Calculated properties

formula  symmetry  system  theory  remark  work function [eV]
MnTe2  -  (001) film, about 8 Å thick, with Ti for the outermost Mn  DFT-LDA  -  5.18
IrCoSi2  P21  (001) surface, 4.6 Å film  GGA-PBEsol  -  4.84
CaSiGe  R3m, No. 160  (112̄0)-oriented surface, 11.7-Å-thick slab  GGA-PBEsol  -  3.14
ZrSeTe  P3m1, No. 156  sheet, 3 monolayers  PW91  doubtful  4.86